DFT results

## SnMoS$_4$ in Pmmn, #59, 2D slab, 1 layer
DFT-PBE results
WF: 5.91 eV

## WC-type NbN in P-6m2, (11-20) surface, 7.3 Å film
r2SCAN+rVV10 results
WF: 4.22 eV
expt.: NbN (phase not stated): work function 3.92 eV

## Ag$_2$NiSn in P4/nmm, #129, (100) face, 6.3 Å film
DFT (LDA) results
WF: 4.81 eV

## Li$_5$In$_4$ in P-3m1, #164, (10-10) face, 8.2 Å film
DFT-PBEsol results
remark: doubtful: the cells may differ in a second way, such as a distortion that only some of them made, so their differences needn't come from the stated change
WF: 3.03 eV